DFT results

GGA-PBE run on Ga2HgS4 in Aem2, No. 39 finished: mean electron mass = 0.19 m_e
GGA-PBEsol run on ZnCdGeO4 in Imma, No. 74 finished: mean electron mass = 0.19 m_e
non-SCC DFTB+LJ (tight binding) run on h-BN in P63/mmc, No. 194, -1% biaxial strain in the (0001) plane finished: mean electron mass = 0.55 m_e
mBJ run on Ru2Ge3 in P-4c2, No. 116, +1.5% biaxial strain in the (001) plane, other dimensions held (remark: doubtful: the gap is so narrow that the bands may be inverted) finished: mean electron mass = 2.04 m_e
GGA-PBE run on HfSiC2 in P3m1, No. 156, -1.5% biaxial strain in the (11-20) plane finished: mean electron mass = 0.53 m_e
GGA-PBE run on Tl3ClBr2 in P-6m2, No. 187 finished: mean electron mass = 0.25 m_e
GGA-PBEsol run on ordered Sn0.5Ge0.25Si0.25O2 in C2/m, No. 12 finished: mean electron mass = 0.19 m_e
r2SCAN meta-GGA run on ordered Ta1.5Nb0.5O5 in Pmm2, No. 25 finished: mean electron mass = 0.60 m_e
GGA-PBE run on ordered Cd0.5Zn0.5GeO3 in R3, No. 146 finished: mean electron mass = 0.18 m_e
GGA-PBE run on ordered CuGa0.5Al0.5Se2 in I-4, No. 82 finished: mean electron mass = 0.08 m_e
optB88-vdW run on Ti3Lu4O12 in R-3, No. 148, -3% biaxial strain in the (0001) plane, other dimensions held (remark: doubtful) finished: mean electron mass = 1.57 m_e
r2SCAN meta-GGA run on Li4Cl3Br in C2/m, -2.4% biaxial strain in the (010) plane finished: mean electron mass = 0.44 m_e